First-principles data

With HSE06+D3(BJ), we obtain for a neutral Zr vacancy defect (Vac_Zr) in CuZrI₆ in C2 (cell size N_atoms = 32) a calculated energy of the lowest unoccupied state relative to the highest occupied state of 0.021 eV, a net spin magnetic moment per cell of 2 μ_B and a largest atomic spin magnetic moment of 0.368 μ_B.
Calculations on Cd₃Hg₃Zn₂Se₈ in Cmm2 with PBEsol yield a calculated energy of the lowest unoccupied state relative to the highest occupied state of 0.022 eV.
Calculations on N replacing O (N_O) (5-fold site) in SrTiO₃ (strontium titanate) in Imma (N doping level: 4.17%) with HSE06 yield a calculated energy of the lowest unoccupied state relative to the highest occupied state of 1.751 eV, a net spin magnetic moment per cell of 1 μ_B and a largest atomic spin magnetic moment of 0.535 μ_B.
Calculations on a neutral Cr interstitial in AuInCr4S8 in F-43m (28-atom cell) with r²SCAN-L (remark: doubtful: the moment doesn't fit the electron count, so bands are partly filled on this k-mesh) yield a calculated energy of the lowest unoccupied state relative to the highest occupied state of 0.000 eV.
With GW (G₀W₀@HSE06), we obtain for Na replacing Li (Na_Li) in layered lithium niobite (Na doping level: 25%) a calculated energy of the lowest unoccupied state relative to the highest occupied state of 2.595 eV.
Calculations on Na2CoF2Cl2 in C2/m with PBEsol+U yield a calculated energy of the lowest unoccupied state relative to the highest occupied state of 2.157 eV.
With mBEEF, we obtain for a neutral Cr-on-Cu antisite in Cu2CrSe4 in I-42m (35-atom cell) a calculated energy of the lowest unoccupied state relative to the highest occupied state of 0.000 eV.
Calculations on In₃AlSb₄ in Amm2 with LDA yield a calculated energy of the lowest unoccupied state relative to the highest occupied state of 0.041 eV.